Computed values

At the r²SCAN+rVV10//rev-vdW-DF2 level, an adlayer of atomic P on Ni/Si-terminated NiSi(010) (axes b < a < c) (1.16 nm² cell) (remark: not checked against measurements) shows an integral formation energy per adsorbate at 0.9 nm⁻², PH$_3$(g)/H$_2$(g) references of -1.58 eV, an integral formation energy per adsorbate at 3.5 nm⁻², PH$_3$(g)/H$_2$(g) references of -1.57 eV, an integral formation energy per adsorbate at 5.2 nm⁻², PH$_3$(g)/H$_2$(g) references of -1.29 eV, an integral formation energy per adsorbate at 6.9 nm⁻², PH$_3$(g)/H$_2$(g) references of -1.07 eV, an integral formation energy per adsorbate at 10.4 nm⁻², PH$_3$(g)/H$_2$(g) references of -0.81 eV and an integral formation energy per adsorbate at 13.9 nm⁻², PH$_3$(g)/H$_2$(g) references of -0.65 eV.
According to transition-state theory on rev-vdW-DF2//r²SCAN+rVV10, the reaction [C5H7O2]* + HfCl4 → Cl* + [C5H7O2]HfCl3* at a full inhibitor layer of acetylacetone (enol) (bound by Hacac + OH* → C5H7O2* + H2O; 3.1 per nm²) on OH-terminated amorphous Ta$_2$O$_5$ (4.7 OH nm⁻²) (A = 1.27 nm², P = 10 Pa) (remark: not checked against measurements; from a constrained structure, not a true saddle; in the adsorbed product the ligand only bridges to the surface; one patch of a glass that a learned potential made; the product can fall back, so it assumes a further step that takes 1 s; the slab has a lower form; the top may be a constrained point on the way into the layer; with estimated vibrations) has a base-10 logarithm of the per-site net rate in s⁻¹ at 150 °C, assuming no competing reactions of -7.0, a base-10 logarithm of the per-site net rate in s⁻¹ at 250 °C, assuming no competing reactions of -5.7 and a base-10 logarithm of the per-site net rate in s⁻¹ at 350 °C, assuming no competing reactions of -6.4.
According to r²SCAN+rVV10//rev-vdW-DF2, the surface reaction Ti(C$_6$H$_6$)$_2$_ads → Ti(C$_6$H$_6$)_ads + C$_6$H$_6$_ads on Al$_3$Ti(110), Al termination (remark: the same calculation in rev-vdW-DF2 missed its lab check; DFT didn't follow the whole path) has an energy barrier for the surface reaction from the adsorbed initial state of 0.62 eV and a saddle-point energy with respect to the gaseous reactant of -0.17 eV.
According to r²SCAN, a native Al interstitial in orthorhombic Al$_2$Ti in No. 65 (with b the longer of the a and b axes) (remark: this method missed its lab check on diffusion in compounds) has a migration barrier along the a axis of 0.05 eV, a total activation enthalpy of diffusion along [100], ΔH$_f$ + ΔH$_m$, at stoichiometry and 300 °C of 3.91 eV, a migration barrier along b of 1.93 eV, a total diffusion barrier along the b axis including defect formation, at stoichiometry and 300 °C of 5.79 eV, a migration energy E$_m$ (∥ c) of 0.08 eV and an activation energy for diffusion along c (formation + migration), stoichiometric crystal at 300 °C of 3.93 eV.
According to LAK on r²SCAN geometries, an In atom (neighbours O at 2.08, 2.09, 2.11, 2.17 and 2.28 Å; H at 2.02 Å; nearest metal Ga at 2.99 Å; 2.02 Å from the defect) at an O vacancy holding two H (charge +1; as two H on metals; the missing O was bonded to 3 In and 1 Zn; nearest metals Zn at 1.7 Å, In at 2.3 Å, In at 2.3 Å, In at 2.5 Å and Zn at 3.0 Å) in amorphous InGaZnO4 (remark: a learned potential made the glass; the structure isn't a minimum in HSE06; the isotropic part lacks core polarization; this form is never the stable one in HSE06) has a ¹¹⁵In Fermi contact hyperfine coupling of -108 MHz, a ¹¹⁵In HFCC (smallest-magnitude principal component) of -83.0 MHz, a ¹¹⁵In A-tensor principal value (middle by absolute value) of -118 MHz and a principal ¹¹⁵In hyperfine coupling constant of greatest magnitude of -122 MHz.
At the r²SCAN ΔSCF on HSE06 geometries level, a Ga atom (bonded to 4 O at 1.79 to 1.95 Å; 2.2 Å from the defect's centre; 0.4 Å into the amorphous InGa3Zn2O8 from the interface) at an O vacancy with added 2 H (charge +4; 1.1 Å into the amorphous Al2O3 from the interface) in a stack of amorphous Al2O3 on amorphous InGa3Zn2O8 (remark: atoms' shifts narrowly missed their lab check; one small model of the interface; includes a wider rearrangement of the stack; atoms move off their sites; the passivant doesn't stay bonded at the defect) shows an E$_B$ − ⟨E$_B$⟩ for Ga 2p (average taken inside the amorphous InGa$_3$Zn$_2$O$_8$ without the defect) of 1.09 eV.
At the harmonic transition-state theory on r²SCAN+rVV10//rev-vdW-DF2 level, the reaction HI* + O* → OH* + I* on Si-terminated NiSi2(111) (remark: the same calculation in rev-vdW-DF2 missed its lab check on barriers; the path may rise further; only an estimate, as no saddle converged) shows a base-10 logarithm of the per-site forward rate constant in s⁻¹ at 200 °C and unit coverages of 11.7, a base-10 logarithm of the per-site forward rate constant in s⁻¹ at 300 °C and unit coverages of 11.8, a base-10 logarithm of the per-site forward rate constant in s⁻¹ at 400 °C and unit coverages of 11.9 and a common logarithm of the rate constant of the back reaction in s⁻¹ per site, at 300 °C and unit coverages of -8.5.
At the transition-state theory on r²SCAN+rVV10 level, acetic acid adsorbed on bare C54-TiSi2(001) (1.57 nm² cell) (remark: not checked against measurements; includes a rearrangement of the surface; the slab has a lower form) shows an activation energy for molecular desorption from the Arrhenius equation at 250 °C of 2.18 eV, a log10 of the desorption prefactor of the molecularly adsorbed species in s⁻¹ at 250 °C of 19.8, a base-10 logarithm of the rate constant for desorption of the intact molecule in s⁻¹ at 150 °C of -6.2, a base-10 logarithm of the rate constant for desorption of the intact molecule in s⁻¹ at 250 °C of -1.2, a base-10 logarithm of the rate constant for desorption of the intact molecule in s⁻¹ at 350 °C of 2.1 and a base-10 logarithm of the rate constant for desorption of the intact molecule in s⁻¹ at 450 °C of 4.5.
At the binary-encounter-Bethe (BEB) theory on Hartree-Fock orbitals with an ωB97M-V threshold level, gaseous BMe(OEt) (name: ethoxo(methyl)boron) (remark: not checked against measurements) shows a maximum total electron ionization cross section σ$_{max}$ of 11.6 Å² and an E(σ$_{max}$) for electron-impact ionization of 78 eV.
At the CCSD(T)//ωB97X-D3(BJ) level, electron-impact ion-pair formation from gas-phase MoO(OH)$_2$ yielding MoO(OH)⁺ and OH⁻ (remark: not checked against measurements; some of this molecule's thresholds have a large triples correction; a ground state's spin is unsure) shows a thermochemical onset at 0 K of 10.58 eV.
According to DD-PBE0, H interstitial in amorphous In-Ga-Zn-O (In:Ga:Zn = 4:1:1) (remark: a learned potential made the glass; not checked against measurements; in r2SCAN it would probably ionise first at some sites) has a standard deviation of the minimum single-jump activation energy across sites (H hopping among metals, charge -1) of 0.37 eV.
At the r²SCAN+rVV10 level, MoCl5 adsorbed on Si(100)-(2×1), with one H on each dimer atom (1.18 nm² cell) shows a Δμ$_z$ of the cell on adsorption, with z along the outward normal and positive meaning positive end outward of -0.23 e Å, a vibrational zero-point term in the adsorption energy of 0.00 eV and an entropy change on adsorption (harmonic approximation, 250 °C, 1 bar) of -164 J/(mol K).
According to transition-state theory on optB88-vdW//r²SCAN+rVV10, the reaction [C4H9S]* + MoO2Cl2 → Cl* + [C4H9S]MoO2Cl at a full inhibitor layer of butanethiol (bound by BuSH + OH* → C4H9S* + H2O; 4.1 per nm²), less one molecule per cell, on a-WO$_3$ surface (4.1 OH nm⁻²) representing the native oxide of tungsten (A = 1.46 nm², P = 10 Pa) (remark: not checked against measurements; from a constrained structure, not a true saddle; in the adsorbed product the ligand only bridges to the surface; one patch of a glass that a learned potential made; other bonds change too; the separated products may be too high; with estimated vibrations) has a base-10 logarithm of the per-site net rate in s⁻¹ at 250 °C, assuming no competing reactions of -3.6, a base-10 logarithm of the per-site net rate in s⁻¹ at 400 °C, assuming no competing reactions of -3.0 and a base-10 logarithm of the per-site net rate in s⁻¹ at 550 °C, assuming no competing reactions of -2.6.
At the r²SCAN+rVV10 level, O-deficient Sc-doped monoclinic Hf$_{0.5}$Zr$_{0.5}$O$_2$ (P21/c), 6.25% of cations replaced by Sc, 1.56% of O sites vacant to balance the dopant and 3.12% more vacant and uncompensated (zero external stress, random alloy modelled by one Hf$_{15}$Zr$_{15}$Sc$_2$O$_{61}$ SQS) shows a cell angle beta of 99.1 degrees and a V/N$_{cation}$ of 34.49 Å3.
At the r²SCAN+rVV10 level, one Kr atom in a-SiOCN containing 11 at.% H (Si$_{40}$O$_{40}$N$_{18}$C$_{10}$H$_{14}$ cell) (one cell's bottleneck, ring composition 9 Si, 6 N, 3 O, center 1.64 Å from the nearest unperturbed host atom, shortest guest–host distance 2.42 Å (Kr–H)) (remark: the glass is a bond-switching model) shows a jump length across the barrier of 5.3 Å, a max net atomic shift over the hop (glass atoms only) of 0.2 Å, a migration energy E$_m$ for that individual jump from its shallower side, computed with coarser settings of 1.25 eV and a migration energy E$_m$ for that individual jump from its deeper side, computed with coarser settings of 1.88 eV.
At the optB88-vdW//rev-vdW-DF2 level, the reaction C2H2* + O* → CHC* + OH* on Rh(111) (remark: the same calculation in rev-vdW-DF2 missed its lab check) shows an activation barrier from reactants adsorbed at infinite separation of 1.84 eV.
At the r²SCAN-D4/SMD//B3LYP-D4 level, the aqueous oxidation of the Si-Si bond of SiH(SiH3)2-SiH3 (a cluster model of silicon) by HO2⁻ (3 further explicit waters, etchant at 1 mol/L, multistep oxidation) (remark: this method missed its lab check) shows a Gibbs free energy barrier at 25 °C (largest rise from the reactants or any preceding minimum) of 30.6 kJ mol⁻¹ and a log10 of the pseudo-first-order Eyring rate constant per bond in s⁻¹ at 25 °C and 1 mol/L etchant of 7.4.
According to transition-state theory on optB88-vdW//r²SCAN+rVV10, bis(ethylcyclopentadienyl)ruthenium adsorbed on a full inhibitor layer of butyltrihydroxysilane (bound by Si(nBu)(OH)3 → SiC4H11O3* + ½ H2; 5.6 per nm²), less one molecule per cell, on clean TiN (100) facet (A = 1.78 nm² per cell) (remark: not checked against measurements; with estimated vibrations) has an activation energy for molecular desorption from the Arrhenius equation at 250 °C of 0.75 eV, a base-10 logarithm of the rate constant for desorption of the intact molecule in s⁻¹ at 150 °C of 9.3, a base-10 logarithm of the rate constant for desorption of the intact molecule in s⁻¹ at 250 °C of 11.0 and a base-10 logarithm of the rate constant for desorption of the intact molecule in s⁻¹ at 350 °C of 12.2.
At the r²SCAN level, Pt in Fm-3m (in shear on (001) along [110], other stresses relaxed) (remark: a lower, probably false magnetic state was set aside; past the first instability in r2SCAN) shows a strain energy at 7% shear strain of 11.1 meV/atom, a strain energy at 10.5% shear strain of 22.5 meV/atom, a strain energy at 11.4% shear strain of 25.6 meV/atom, a strain energy at 12.2% shear strain of 28.9 meV/atom, a strain energy at 14% shear strain of 35.6 meV/atom and a strain energy at 15.8% shear strain of 42.2 meV/atom.
At the HSE06-D3(BJ)//r²SCAN+rVV10 level, the reaction Hf* + 4 F* + 3 HNMe2(g) → Hf vacancy + HfF(NMe2)3(g) + 3 HF(g) at a top Hf atom (originally bonded to 5 F and 1 O) on amorphous HfO$_2$ (6.7 F nm⁻²) (surface area of 1.19 nm² per cell) (remark: r2SCAN+rVV10 missed its lab check on which materials etch; one patch of a glass that a learned potential made; the surface is metastable, as it has a lower form) shows an overall reaction energy per atom removed of 7.25 eV.
According to scalar-relativistic r²SCAN, an isolated pair of neutral Zn and Pb atoms (lowest electronic state found, the interaction energy over the bare nuclei's repulsion) (remark: not checked against measurements) has a screening function of the repulsive pair potential at 0.35 Å of 0.0847, a screening function of the repulsive pair potential at 0.4 Å of 0.0665, a screening function of the repulsive pair potential at 0.45 Å of 0.0530, a screening function of the repulsive pair potential at 0.5 Å of 0.0422, a screening function of the repulsive pair potential at 0.6 Å of 0.0267 and a screening function of the repulsive pair potential at 0.7 Å of 0.0175.
According to r²SCAN+rVV10, the band of the Ge-S stretch of SH bonded to Ge (one mode per cell) at the reacting site after the step H2S(g) → SH* + H* (at two bonded surface atoms (bare Ge and bare Ge)) on Ge(110) surface with all other sites capped by H (in-plane cell area of 1.4 nm²) (remark: the product may have lower forms) has an average length of the bonds undergoing the stretching vibration of 2.256 Å and a Cartesian interatomic force constant along the bond of 9.7 eV/Å².
At the RPBE//r²SCAN+rVV10 level, the ligand transfer O* + CCl4 → O-CCl3* + Cl*, which hands Cl to a top Mg atom (originally bonded to 5 O) on (100)-oriented MgO with a clean surface (surface area of 1.41 nm² per cell) (remark: not checked against measurements; the ligand ends on another atom) shows a product energy with respect to the separated reactants of -0.36 eV.
According to ωB97X-D3(BJ), gaseous Pt(OAc) (name: (acetato)platinum) has a q$_{Hirshfeld}$(Pt) of 0.27 e, a Hirshfeld charge on the acetato ligand of -0.28 e, a Hirshfeld ρ$_s$(Pt) of 0.81 and a Hirshfeld spin population on the acetato ligand of 0.19.
According to ωB97M-V//ωB97X-D3(BJ), gaseous CoI(CO)3 (name: tricarbonyliodocobalt) (remark: a ground state's spin is unsure) has a change in anion energy upon geometry optimization from the neutral structure of -0.56 eV.
At the ωB97M-V//ωB97X-D3(BJ) level, the dissociation of SnF$_2$Br into SnFBr and F in the gas phase (remark: not checked against measurements) shows a BDE(0 K) of 2.83 eV.
According to LAK, F on O's site in a stack of amorphous ZrO$_2$ between TiN(001) electrodes with 5.2 more O per nm² (1.9 Å from the outermost atomic plane of the electrode at interface 1, coordinated by 1 Ti and 2 Zr, 8.6×10¹³ cm⁻²) (remark: one site in one model; not checked against measurements) has an E$_f$ at the electrode's E$_F$ (F$_2$ and O$_2$ molecule references) of -0.40 eV.
At the r²SCAN on HSE06 geometries level, a native O interstitial next to a native O interstitial in corundum (Al$_2$O$_3$) (charge +1, spin 1/2, about C1 symmetry, nucleus: O with 1 O at 1.33 Å and 2 Al at 1.82 to 2.16 Å, 1.33 Å from the atom with the most spin) shows a nuclear quadrupole coupling constant of ¹⁷O of -15.6 MHz and a local spin population from Voronoi analysis of 0.245 electrons.
According to r²SCAN, a Ni-for-Ti substitution in cubic SrTiO$_3$ has a d$_{NN}$(Ni–O) at q = -2 of 2.03 Å and a Ni off-site displacement, q = -2 of 0.00 Å.
At the HSE06 + Boltzmann transport with a constant relaxation time level, orthorhombic Lu$_6$Ni$_2$Sn in No. 71 (relaxed using the r2SCAN functional, a the shortest axis and c the longest) (remark: the same calculation in r2SCAN missed its lab check on Hall coefficients for a constant mean free path) shows a normal Hall coefficient at 295 K (low field along a, negative for n-type conduction) of -22.6 ×10⁻¹⁰ m³/C, an ordinary Hall coefficient for B ∥ b and ω$_{cτ}$ ≪ 1 at 295 K (R$_H$ < 0 for electrons) of -4.41 ×10⁻¹⁰ m³/C, a R$_H$ (ordinary, B → 0, B ∥ c, T = 295 K, negative if electron-like) of -7.28 ×10⁻¹⁰ m³/C and an ordinary Hall coefficient R$_0$ in the weak-field limit at 295 K, averaged over directions (negative for electron-like carriers) of -11.4 ×10⁻¹⁰ m³/C.
According to PBE0-D3(BJ)//ωB97X-D3(BJ), the complex of WHCl$_4$ with SiH$_3$SiH$_2$Cl formed when WCl$_5$ and Si$_2$H$_6$ exchange ligands in the gas phase (2S+1 = 2) (remark: not checked against measurements; strong spin-orbit coupling is left out) has a ΔH_298 with respect to the isolated reactants of -24.8 kJ mol⁻¹.
According to r²SCAN+rVV10, the reaction Si-CH3 + HCl → Si-Cl + CH4 of one molecule with one Si-CH3 bond in porous OSG (SiCOH) with CH3/Si = 2/3 (Si$_{27}$C$_{18}$O$_{45}$H$_{54}$ cell) (at one 1.84 Å bond picked for a low transition state, with the attacked Si bonded to O at 1.61, O at 1.63, O at 1.63 and C at 1.84 Å, and the leaving C to 3 H and 1 Si at angles of 111°, 111° and 112° to the bond) (remark: not checked against measurements; the glass is a bond-switching model) has an energy of the molecular precursor state relative to the gas-phase molecule plus the empty glass of -0.42 eV.